Hf2CdC (Cmcm) / GGA-PBEsol / average volume per atom 16.6 Å3/atom